Computed values

compound, space group, system, method, remark, result
Ga5PAs4, Cm, "neutral As-on-Ga antisite (site 4 of 5), 30-atom cell", DFT-PBE, doubtful, total spin moment per cell 0.222 μB; largest local magnetic moment (spin contribution) 0.028 μB
YScIn2N4, No. 160, "oxygen replacing nitrogen (next to 3 In and 3 Sc), 6.25% O doping", DFT (LDA), -, theoretical largest E_g near the Fermi energy 0.933 eV; theoretical electronic gap between occupied and empty levels 0.000 eV
Al4CoRu3, No. 229, -, DFT-PBE, -, compression modulus 197 GPa
HfMn5As4, No. 8, -, DFT-PBEsol, -, ρ_calc 8.634 g/cm³; average distance from each atom to its closest neighbor 2.443 Å; cell length a 12.73 Å; cell parameter along the b axis 3.488 Å; length of lattice vector c 8.780 Å; β (conventional cell) 132.0 degrees
CdSnSb2, -, "film, in (11-20) orientation,, thickness ≈ 7 Å, indices referred to the ordered cell, P substituted for the outermost Sb", DFT-PBE, -, average distance from each atom to its closest neighbor 2.679 Å; out-of-plane distance between the outermost atoms 4.915 Å; nearest-neighbour distance from a substitution site to the rest of the slab 2.482 Å
ordered In0.125Al0.875N, No. 156, -, HSE03, -, theoretical largest E_g near the Fermi energy 2.389 eV; theoretical electronic gap between occupied and empty levels 2.389 eV
Cs5RbCl6, No. 164, "sulfur replacing chlorine (site 3 of 3), 1 of 18 replaced", r²SCAN+D4, -, theoretical largest E_g near the Fermi energy 4.087 eV; theoretical electronic gap between occupied and empty levels 0.000 eV
Ba4F4BrClI2, I4mm, -, DFT-PBEsol, -, mean high-frequency relative permittivity 3.474; polarization-averaged long-wavelength refractive index 1.864; birefringence (n_e − n_o) -0.043
anti-CdCl2-type Cs2O, -, "(11-20) facet, 10.3-Å-thick slab", TPSS, doubtful: it includes the strain energy of another functional's geometry, surface formation energy 0.15 J/m^2
ZrSnSi2O8, No. 1, -, MS2, doubtful: it includes the strain energy of another functional's geometry, formation energy from the elements -2.63 eV/atom
lonsdaleite (C), -, "(0001) facet, hydrogen-terminated film, 6.2 Å thick", DFT (LDA), -, ionization energy 3.73 eV
MoAs, No. 194, -, MACE-MPA-0 (machine-learned potential), -, atomic volume 16.0 Å3/atom
ordered Mg0.5Zn0.5O, No. 26, "(010) facet, 16.8-Å-thick slab", DFT-PBEsol, -, electron affinity χ 3.55 eV
MoSSe, No. 164, "nanosheet, number of layers: 3", PBE+D3(BJ), doubtful, electron affinity χ 3.87 eV
ordered PdGe0.5Si0.5, No. 31, "(100) facet, 5.2-Å-thick slab", PET-OMat-S (machine-learned potential), -, surface formation energy 1.04 J/m^2
Hf2TiN3, No. 139, "(001) facet, 6.7-Å-thick slab", DFT-PBE, -, average distance from each atom to its closest neighbor 2.164 Å; slab thickness between the outermost nuclei 4.623 Å; minimum interatomic distance 2.087 Å